1. SiMe4 adsorbed on hydroxylated monoclinic HfO2(-111), with 2.3 terminal OH and 2.3 bridging OH per nm², coverage 0.76 per nm², intact: r²SCAN+rVV10 (remark: not checked against measurements) adsorption energy (negative if bound) -0.67 eV
2. SiH4 adsorbed on α-cristobalite SiO2(101) with 4.9 Cl per nm², coverage 0.61 per nm², intact: ωB97M-V//r²SCAN+rVV10 (remark: not checked against measurements) adsorption energy (negative if bound) -0.26 eV
3. CH4/r-TiO2(110) (clean), coverage 0.87 per nm², intact: rev-vdW-DF2//r²SCAN+rVV10 (remark: depends on the slab's thickness) adsorption energy (negative if bound) -0.23 eV
4. SiMe3(NHSiMe3) adsorbed on bare Pt(111), coverage 0.94 per nm², intact: r²SCAN+rVV10 (remark: this method missed its lab check; at best metastable, as a reacted form is lower in r2SCAN+rVV10) adsorption energy (negative if bound) -1.13 eV
5. SiMe3(NMe2) adsorbed on TiN(111), with a full layer of O in the places of the next N, and H on one O in three, coverage 1.08 per nm², intact: r²SCAN+rVV10 (remark: not checked against measurements; an idealized termination) adsorption energy (negative if bound) -1.21 eV
6. GaMe3 adsorbed on hydroxylated α-Al2O3(0001), with 15.3 bridging OH per nm², coverage 0.73 per nm², intact: ωB97M-V//r²SCAN+rVV10 (remark: not checked against measurements) adsorption energy (negative if bound) -1.20 eV
7. O2 adsorbed on Ru(0001) precovered with 1.3 chd per nm², 1.59 nm² cell, chd: 1,3-cyclohexadiene: RPBE//rev-vdW-DF2 (remark: the same calculation in rev-vdW-DF2 missed its lab check on clean surfaces; an adsorbed state may be short-lived; the search may have missed a lower arrangement of the layer) adsorption energy E_ads (negative = bound) -1.50 eV
8. CoCp(CO)2 adsorbed on Si(100)-(2×1), with one NH2 and one H on each dimer, and every NH2 on the same side of the row, coverage 0.85 per nm², intact: ωB97M-V//r²SCAN+rVV10 (remark: not checked against measurements) adsorption energy (negative if bound) -0.60 eV
9. trimethyl(pyrrolidino)silane adsorbed on amorphous Si3N4 with 4.3 NH2 and 4.3 NH per nm², coverage 0.86 per nm², intact: r²SCAN+rVV10 (remark: not checked against measurements; one small patch, and a learned potential made the glass; the surface is metastable, as it has a lower form) adsorption energy (negative if bound) -0.84 eV
10. Mo((CH3)3CN)2(N(CH3)2)2 adsorbed on Mo(110) precovered with 3.4 N(CH3)2 per nm², 1.75 nm² cell: optB88-vdW//rev-vdW-DF2 (remark: the same calculation in rev-vdW-DF2 missed its lab check on clean surfaces) adsorption energy E_ads (negative = bound) -0.91 eV
11. NH3 adsorbed on bare AlN(10-10), coverage 1.08 per nm², intact: HSE06-D3//r²SCAN+rVV10 (remark: not checked against measurements) adsorption energy (negative if bound) -1.95 eV
12. HCHO adsorbed on Si-terminated ZrSi2(021) (axes c < a < b): r²SCAN+rVV10//rev-vdW-DF2 (remark: the same calculation in rev-vdW-DF2 missed its lab check) adsorption energy E_ads (negative = bound) -2.05 eV, ΔE_f (vs. CH4(g), H2O(g), H2(g)) 0.56 eV